* orthorhombic MoSi$_3$Ti$_4$ [No. 65], at p = 4 GPa: DFT (r2SCAN) lattice parameter a 5.599 Å, b lattice parameter 11.54 Å, lattice constant c 3.569 Å, mass density 5.351 g/cm³, average nearest-neighbor distance 2.649 Å, shortest center-to-vertex distance in the Si coordination polyhedron 2.629 Å
* CaLa2CoBi [Imma], +1% biaxial strain in the (001) plane: DFT (r2SCAN) lattice parameter a 7.605 Å, b lattice parameter 10.36 Å, lattice constant c 7.565 Å, mass density 6.529 g/cm³, average nearest-neighbor distance 2.839 Å, shortest center-to-vertex distance in the Bi coordination polyhedron 3.728 Å
* rhombohedral ZnSiO$_3$ (zinc metasilicate) [No. 155], -0.5% equibiaxial strain in (0001): DFT-PBEsol lattice parameter a 4.892 Å, lattice constant c 12.81 Å, mass density 5.310 g/cm³, average nearest-neighbor distance 1.834 Å, shortest center-to-vertex distance in the O coordination polyhedron 1.785 Å, first-shell O bond distance (max.) 1.940 Å; vs expt.: unstrained ZnSiO3 (ilmenite, R-3): density 5.253 g/cm³ (X-ray density, powder X-ray diffraction)
* rhombohedral CdPb$_3$Se$_2$Te$_2$ [No. 160]: DFT (r2SCAN) lattice parameter a 4.413 Å, lattice constant c 43.17 Å, mass density 7.848 g/cm³, average nearest-neighbor distance 3.067 Å